First-principles data

Ti5Si3 on CdSe(10-10) was studied in r²SCAN with HSE06 band edges (remark: this method failed a lab check: a barrier's change between two contacts on one III–V crystal; this method failed a lab check: a barrier's change between two nitrides or other such compounds on Si or Ge), where its n-type barrier height equals -0.0946 eV and its p-type barrier height equals 1.51 eV. Within r²SCAN+rVV10 with HSE06 band edges, a film of cubic LuRh$_2$ (100) on orthorhombic AlGaN$_2$ (100) [wurtzite (11-20)] (remark: this method failed a lab check: a barrier's change between two metals on one substrate) is found to have an n-type barrier height of 2.36 eV and a p-type barrier height of 2.03 eV. Within r²SCAN with HSE06 band edges, CdSe (0001) with a Pb overlayer (remark: this method failed a lab check: a barrier's change between two contacts on one III–V crystal; this method failed a lab check: a barrier's change between two nitrides or other such compounds on Si or Ge) is found to have an n-type barrier height of -0.248 eV and a p-type barrier height of 1.66 eV. a film of trigonal Ta$_2$N (0001) on cubic Na$_2$Se (111) was studied in r²SCAN+rVV10 with HSE06 band edges (remark: this method failed a lab check: a barrier's change between two metals on one substrate), where its n-type barrier height equals 0.375 eV and its p-type barrier height equals 2.57 eV. Within r²SCAN+rVV10 with HSE06 band edges, a film of cubic Nb$_3$Pt (100) on orthorhombic GeSe (001) (remark: this method failed a lab check: a barrier's change between two metals on one substrate) is found to have an n-type barrier height of 0.985 eV and a p-type barrier height of 0.347 eV. Within r²SCAN+rVV10 with HSE06 band edges, Fm-3m Al(100) on Fm-3m CaO(100), fit 2 (remark: this method failed a lab check: a barrier's change between two metals on one substrate) is found to have an n-type barrier height of 1.85 eV and a p-type barrier height of 3.46 eV. a film of tetragonal W$_5$Si$_3$ (110) on cubic C (110) was studied in r²SCAN+rVV10 with HSE06 band edges (remark: this method failed a lab check: a barrier's change between two metals on one substrate), where its n-type barrier height equals 4.29 eV and its p-type barrier height equals 1.01 eV. Within r²SCAN+rVV10 with HSE06 band edges, monolayer GeS on Nb2CS2 (remark: this method failed a lab check: a barrier's change between two contacts, against spectra) is found to have an n-type barrier height of 2.13 eV and a p-type barrier height of 0.271 eV. Within r²SCAN+rVV10 with HSE06 band edges, a film of cubic Fe (110) on cubic MgO (100), fit 2 (remark: this method failed a lab check: a barrier's change between two metals on one substrate) is found to have an n-type barrier height of 3.25 eV and a p-type barrier height of 3.44 eV. Measurements on Fe on MgO find a Schottky barrier for electrons of 3.83 eV (from measured valence offset and MgO gap 7.83 eV, XPS core-level) and a Schottky barrier for holes of 4 eV (insulating MgO film, Fermi level to MgO valence band, XPS core-level). a film of orthorhombic CoGe$_2$ (110) on tetragonal CuAlSe$_2$ (101) was studied in r²SCAN+rVV10 with HSE06 band edges (remark: this method failed a lab check: a barrier's change between two metals on one substrate), where its n-type barrier height equals 1.16 eV and its p-type barrier height equals 1.15 eV. Within r²SCAN+rVV10 with HSE06 band edges, a film of rhombohedral Ti$_5$Al$_2$C$_3$ (0001) on hexagonal AlN (0001)B, fit 2 (remark: this method failed a lab check: a barrier's change between two metals on one substrate) is found to have an n-type barrier height of 1.05 eV and a p-type barrier height of 4.59 eV. Within r²SCAN+rVV10 with HSE06 band edges, a film of cubic Pt (100) on orthorhombic GeSe (100) (remark: this method failed a lab check: a barrier's change between two metals on one substrate) is found to have an n-type barrier height of 0.645 eV and a p-type barrier height of 0.687 eV. Within r²SCAN+rVV10 with HSE06 band edges, Pm-3m TbMg(110) on R-3m CdCl2(0001) (remark: this method failed a lab check: a barrier's change between two metals on one substrate; 4f levels left out) is found to have an n-type barrier height of 0.238 eV and a p-type barrier height of 4.62 eV. Within r²SCAN+rVV10 with HSE06 band edges, a film of cubic Cu (110) on triclinic In$_4$Sn$_3$O$_{12}$ (001) (remark: this method failed a lab check: a barrier's change between two metals on one substrate) is found to have an n-type barrier height of -0.152 eV and a p-type barrier height of 2.93 eV. Ag on CdSe(000-1) was studied in r²SCAN with HSE06 band edges (remark: this method failed a lab check: a barrier's change between two contacts on one III–V crystal; this method failed a lab check: a barrier's change between two nitrides or other such compounds on Si or Ge), where its n-type barrier height equals -0.169 eV and its p-type barrier height equals 1.58 eV. Experiment gives Ag on CdSe a Schottky barrier for electrons of 0.43 eV (298 K, vacuum-cleaved surface, photoresponse). Si (110) with a PtGe overlayer was studied in r²SCAN with HSE06 band edges, where its n-type barrier height equals 0.719 eV and its p-type barrier height equals 0.400 eV. the rock salt-type CaO (001)–Zr (0001) interface was studied in r²SCAN+rVV10 with HSE06 band edges, where its n-type barrier height equals 1.18 eV. Within r²SCAN+rVV10 with HSE06 band edges, Mo(110) on LiNbO3(11−20) (lithium niobate structure) is found to have an n-type barrier height of 0.944 eV. Within r²SCAN with HSE06 band edges, Sb on BeTe(110) (remark: this method failed a lab check: a barrier's change between two contacts on one III–V crystal; this method failed a lab check: a barrier's change between two nitrides or other such compounds on Si or Ge) is found to have an n-type barrier height of 1.73 eV and a p-type barrier height of 0.677 eV. I41md TaAs(101) on Fm-3m Li3Sb(110), fit 3 was studied in r²SCAN+rVV10 with HSE06 band edges (remark: this method failed a lab check: a barrier's change between two metals on one substrate), where its n-type barrier height equals 0.254 eV and its p-type barrier height equals 0.775 eV. a film of tetragonal NbGa$_3$ (101) on cubic CaO (100), fit 2 was studied in r²SCAN+rVV10 with HSE06 band edges (remark: this method failed a lab check: a barrier's change between two metals on one substrate), where its n-type barrier height equals 2.24 eV and its p-type barrier height equals 3.07 eV. Within r²SCAN+rVV10 with HSE06 band edges, a film of cubic Ag (100) on cubic Li$_3$Sb (100) (remark: this method failed a lab check: a barrier's change between two metals on one substrate) is found to have an n-type barrier height of 0.962 eV and a p-type barrier height of 0.0665 eV. Within r²SCAN+rVV10 with HSE06 band edges, a film of tetragonal In (101) on orthorhombic SrSnO$_3$ (001) (remark: this method failed a lab check: a barrier's change between two metals on one substrate) is found to have an n-type barrier height of 0.452 eV and a p-type barrier height of 3.12 eV. the RuO$_2$ (110)/single-layer MoSSe (S side down) junction was studied in r²SCAN+rVV10 with HSE06 band edges (remark: this method failed a lab check: a barrier's change between two contacts, against spectra), where its n-type barrier height equals 1.01 eV and its p-type barrier height equals 0.938 eV. a film of hexagonal Ti$_3$AlC$_2$ (0001) on cubic CdF$_2$ (110) was studied in r²SCAN+rVV10 with HSE06 band edges (remark: this method failed a lab check: a barrier's change between two metals on one substrate), where its n-type barrier height equals 0.00867 eV and its p-type barrier height equals 5.22 eV. BeTe (110) with an α-FeSi$_2$ overlayer was studied in r²SCAN with HSE06 band edges (remark: this method failed a lab check: a barrier's change between two contacts on one III–V crystal; this method failed a lab check: a barrier's change between two nitrides or other such compounds on Si or Ge), where its n-type barrier height equals 1.54 eV and its p-type barrier height equals 0.869 eV. Within r²SCAN+rVV10 with HSE06 band edges, a film of trigonal ZrTe$_2$ (0001) on tetragonal SnO$_2$ (110) (remark: this method failed a lab check: a barrier's change between two metals on one substrate) is found to have an n-type barrier height of -0.226 eV and a p-type barrier height of 3.08 eV. a film of tetragonal MoO$_2$ (100) on hexagonal AlN (11$\bar{2}$0) was studied in r²SCAN+rVV10 with HSE06 band edges (remark: this method failed a lab check: a barrier's change between two metals on one substrate), where its n-type barrier height equals 3.41 eV and its p-type barrier height equals 2.23 eV. Within r²SCAN+rVV10 with HSE06 band edges, a film of hexagonal PtSn (10$\bar{1}$1) on hexagonal BN (0001) (remark: this method failed a lab check: a barrier's change between two metals on one substrate) is found to have an n-type barrier height of 2.80 eV and a p-type barrier height of 2.71 eV. a film of orthorhombic Ru$_4$Si$_3$ (001) on hexagonal AlN (10$\bar{1}$0) was studied in r²SCAN+rVV10 with HSE06 band edges (remark: this method failed a lab check: a barrier's change between two metals on one substrate), where its n-type barrier height equals 2.70 eV and its p-type barrier height equals 2.95 eV. a film of cubic Cr (100) on cubic BaZrO$_3$ (100) was studied in r²SCAN+rVV10 with HSE06 band edges (remark: this method failed a lab check: a barrier's change between two metals on one substrate), where its n-type barrier height equals 0.458 eV and its p-type barrier height equals 4.22 eV. Within r²SCAN+rVV10 with HSE06 band edges, a film of cubic Cr (100) on cubic MgO (100), fit 2 (remark: this method failed a lab check: a barrier's change between two metals on one substrate) is found to have an n-type barrier height of 2.15 eV and a p-type barrier height of 4.55 eV.